DFT results

| Crystal | Symmetry | Case | Theory | Remark | Result |
|---|---|---|---|---|---|
| the Ir vacancy on fcc Ir(100) | - | in a larger cell of 175 sites, ideal cut | RPBE | the same calculation in r2SCAN missed its lab check on pure metals' adatoms | hopping barrier 1.27 eV |
| zinc-blende SiGe | F-43m | Zr migration by the interstitial mechanism, an ordered alloy, path: the lowest for long-range travel, charge +1 | r²SCAN | a change of spin could lower the barrier; not checked against measurements | activation energy for migration 2.32 eV; migration volume (positive if pressure raises the barrier) 10.1 Å3; strain derivative of the migration barrier for biaxial strain in the (001) plane (tensile positive), minimum over orientations -70 meV/%; maximum ∂E_m/∂ε_biax over orientations, (001) plane, tensile strain positive -67 meV/%; smallest signed change in migration barrier per unit tensile strain over all orientations, uniaxial stress along [110] -90 meV/%; (∂E_m/∂ε)_max over orientations, uniaxial stress along [110], tension positive 26 meV/% |
| hafnium diboride (HfB2) | P6/mmm | vacancy-mediated Hf self-diffusion, self-diffusion | optB86b-vdW on r²SCAN geometries | not checked against measurements; activation energies built on it missed their lab check | migration energy in the (001) plane 6.54 eV; E_m (3D), upper bound 8.85 eV |
| monoclinic ZrO2 | P21/c | Cr migration by the interstitial mechanism, path: the lowest for long-range travel along one line, charge +3 | r²SCAN | not checked against measurements | activation energy for migration 2.29 eV |